Computed values

Task: estimate the r²SCAN result for an O atom (bonded to 1 Ga and 2 Zn; 2.76 Å from the defect) at interstitial H (charge -1; as H on metal; nearest metals Zn at 1.7 Å, Ga at 1.9 Å, Ga at 2.8 Å, In at 2.8 Å and Zn at 2.9 Å) in amorphous In-Ga-Zn oxide (In:Ga:Zn = 1:3:6) (remark: not checked against measurements; a learned potential made the glass; usually not the lowest form at this charge; without the cell's charged background, about 0.2 eV higher per unit of positive charge; with the core hole its sign may differ).
Answer: ΔEB(O 1s, initial state) with respect to the pristine-film O average -0.37 eV and change in the atom's initial-state O 1s binding energy on introducing the defect -0.12 eV

Task: estimate the rev-vdW-DF2 result for the band of the symmetric C-H stretch of CH2 bonded to C and N (mixed with the symmetric C-H stretch of CH3 bonded to N; one mode per cell) at the reacting site before the step N-Hf(NH2)(NEtMe)2* + NH3 → N-Hf(NH2)2(NEtMe)* + HNEtMe (earlier: Hf(NEtMe)4 binds at N-H and loses NEtMe as HNEtMe, then NH3 replaces the grafted group's NEtMe with NH2, releasing HNEtMe) on (0001)-oriented β-Si3N4 with 6.0 NH2 and 6.0 NH surface species per nm² (1.5 nm² supercell) (remark: not checked against measurements).
Answer: per-cell infrared absorption intensity for light polarized normal to the surface 0.0 km/mol

Q: What does HSE give for interstitial oxygen close to the interface between HfO2 and GaN(0001) (1.0 Å into the amorphous HfO2 from interface 1, the Ga face, (0001), of GaN against HfO2, bonded to 2 Ga + 1 N at charge +2, bonded to 1 Ga + 2 Hf at charge -2, Fermi level at the VBM of GaN, against O2 molecules) (remark: one site in one model; includes a wider rearrangement of the stack; the defect moves or rebonds away from this site; not converged with the cell's size; not checked against measurements)?
A: The formation energy of the -2 charge state is 2.57 eV.

Q: What does r2SCAN on HSE06 geometries give for Ir in an interstitial position (Ir_i) in zinc-blende AsGa (charge +2, spin 1/2, about Cs symmetry, nucleus: As with 1 Ir at 2.42 Å and 3 Ga at 2.47 to 2.51 Å, 2.42 Å from the atom with the most spin, mean of 2 alike) (remark: rough, as it's sensitive to the k-mesh; the isotropic part lacks core polarization; in a test radical the isotropic part was over 25% off the all-electron value)?
A: The A_iso(⁷⁵As) is 11.9 MHz and the b(⁷⁵As) (anisotropic hf term, A∥ = a + 2b) is 14.5 MHz.

Q: What does rev-vdW-DF2 give for the reaction SiH3CH3* → CH3* + SiH3* on Si-terminated PtSi(011) (axes b < a < c) precovered with 15.8 Si per nm² (1.58 nm² surface supercell) (remark: the search may have missed a lower arrangement of the layer)?
A: The dTS(C-Si), breaking bond is 2.24 Å, the rigid-slab imaginary frequency at the first-order saddle point, given as a positive number is 325 cm⁻¹, the net QTAIM charge on the adsorbate in the transition state is -0.08 e and the ZPE correction to the forward barrier is -0.05 eV.

Q: What does harmonic transition-state theory on r2SCAN+rVV10//rev-vdW-DF2 give for the elementary step SiIOCH(CH2N(CH3)2)(CH3)* → I* + SiOCH(CH2N(CH3)2)(CH3)* on Ni/Si-terminated NiSi(010), axis setting b < a < c (remark: the same calculation in rev-vdW-DF2 missed its lab check on barriers)?
A: The log10 of the forward rate coefficient in s⁻¹ at 200 °C is 9.4, the log10 of the forward rate coefficient in s⁻¹ at 300 °C is 10.0, the log10 of the forward rate coefficient in s⁻¹ at 400 °C is 10.4 and the log10 of the site-normalized backward rate constant in s⁻¹ at unit coverages, 300 °C is 8.4.

Task: estimate the PBEsol + Kubo-Greenwood result for amorphous Ni48Al12O40 (a-Ni48Al12O40) (liquid-quenched, aligned initial moments, atoms fixed, σ = σ↑ + σ↓) (remark: this method missed its lab check on glasses; spin mixing could raise it; the true value may be far higher, owing to localization; functionals differ widely on it; its elements have begun to separate, so it may depend on the cell's size; a learned potential made the glass).
Answer: zero-temperature resistivity 422 micro-ohm cm

Task: estimate the CCSD(T)//ωB97X-D3(BJ) result for the gas-phase ion-pair formation e⁻ + SbCl2(NEt2) → SbCl(NEt2)⁺ + Cl⁻ + e⁻ (remark: not checked against measurements).
Answer: 0 K thermochemical threshold energy 6.54 eV

Task: estimate the r2SCAN+rVV10 result for HfO2 in the polar orthorhombic (Pca2₁) phase with anion-site N (3.12%) and compensating vacancies on 1.56% of the O sites ((111) film, 0% biaxial strain, Hf32O61N2 supercell, uniform polarization reversal via the tetragonal phase) (remark: this method missed its lab check; real films switch at far lower fields).
Answer: Ec,int from the path's maximum slope, forward direction 17.1 MV/cm and Ec (intrinsic, max. path slope, backward) 14.1 MV/cm

Q: What does r2SCAN ΔSCF on HSE06 geometries give for a Hf atom (bonded to 6 O at 1.95 to 2.40 Å and 1 F at 2.43 Å; bonded to the added F; 2.2 Å into the amorphous HfO2 from the interface) at a Ge dangling bond (backed by three Ge) with added F (charge 0; at the interface) in a stack of HfO2 on Ge(001) (remark: atoms' shifts narrowly missed their lab check; one small model of the interface; the frozen core made Hf's shifts 21% too large in test molecules)?
A: The Hf 4f binding energy shift relative to the average inside the defect-free amorphous HfO2 is 0.60 eV.

Task: estimate the r2SCAN on r2SCAN+rVV10 geometries result for a Sn atom (in C4H13N2OSn; bonded to 2 N and O, and to 3 O of the surface) of the adsorbed product of the step O-Sn(NMe2)3* + H2O → O-Sn(NMe2)2(OH)* + HNMe2 (earlier: Sn(NMe2)4 binds at O-H and loses NMe2 as HNMe2) on hydroxylated β-Ga2O3(010), with 5.8 terminal OH and 5.8 bridging OH per nm² (coverage 0.73 per nm²) (remark: the product may have lower forms).
Answer: ground-state q_Bader(Sn) 2.40 e, QTAIM charge of Sn in the presence of the core hole, including the hole's charge 2.65 e and Bader electron gain ΔN of the adsorbate in response to core ionization (overestimates the transferred charge) 0.36

Task: estimate the transition-state theory on r2SCAN+rVV10 result for the etch step (*Ge)(*Si)(*SiH)GeH + HF(g) → (*Ge)(*SiH)GeHF + *SiH (HF breaking the Ge-Si back bond) on dimerized Si0.5Ge0.5(100)-(2×1) with all dimer atoms singly capped by hydrogen (reactive Ge (initial bond lengths to H, Si, Si, Ge of 1.54, 2.40, 2.46, 2.44 Å), scission of the 2.40 Å bond, 1.22 nm² supercell) (remark: this method missed its lab check on barriers; one random arrangement of the alloy).
Answer: log10 of the rate of passage through the TS in s⁻¹ per free site from the gas-phase reactant at 1 Torr and 25 °C -22.8, log10 of the rate of passage through the TS in s⁻¹ per free site from the gas-phase reactant at 1 Torr and 250 °C -11.6, log10 of the rate of passage through the TS in s⁻¹ per free site from the gas-phase reactant at 1 Torr and 600 °C -5.6, common logarithm of the rate coefficient in s⁻¹ for crossing the barrier from the adsorbed state at 25 °C -17.5 and common logarithm of the rate coefficient in s⁻¹ for crossing the barrier from the adsorbed state at 250 °C -4.9

Q: What does rev-vdW-DF2 give for an ordered monolayer of the phosphonic acid C11H25O3P (R-PO(OH)2 → RPO3H* + H*, R = undecyl, H* on a surface anion) on wurtzite ZnO, clean (10-10) surface (remark: not checked against measurements; a small difference, which magnifies errors; at one density or more, a proton has passed between the heads, so the equation gives their average form)?
A: The ΔE_rxn per additional molecule for a coverage change from 2.98 to 3.98 nm⁻² (exothermic if negative) is -2.9 eV.

Task: estimate the transition-state theory on r2SCAN+rVV10 result for one Cl2 molecule in regular-density glassy SiO2 (structure created by bond switching) (at one cell's bottleneck, in a ring of 7 Si and 7 O atoms, centred 1.94 Å from the nearest atom of the undisturbed glass, closest contact Cl to O 2.66 Å) (remark: not checked against measurements; the glass is a bond-switching model; may hold only below about 10^4 Pa; uncertain by an order of magnitude or more; a real film may be far more permeable).
Answer: log10 of that cell's dilute-gas permeability in mol/(m s Pa) at 25 °C -46.7

Task: estimate the HSE result for a Ge dangling bond (backed by two Si and one Ge) with added OH near the interface of SiO2 on relaxed Si0.75Ge0.25(001) (in the Si0.75Ge0.25, 0.9 Å away from interface 1) (remark: one site in one model; the passivant also bonds to other atoms; its rebonding leaves an atom further out short of a bond; this method missed its lab check).
Answer: 73Ge isotropic hyperfine interaction at the main spin-bearing atom, charge state +1 -92.7 MHz

Task: estimate the r²SCAN result for a Ge vacancy near the interface of pseudomorphic Si0.5Ge0.5 on Si(001) (2.1 Å into the Si0.5Ge0.5 from interface 1, at a site bonded to 4 Si) (remark: one site in one model; a metastable level in HSE06; a nearby site is lower; a lower state of another sort isn't counted; not converged with the cell's size; the same calculation in HSE06 missed its lab check).
Answer: thermodynamic charge-state transition energy (0/-2) from the valence band top of Si0.5Ge0.5 0.14 eV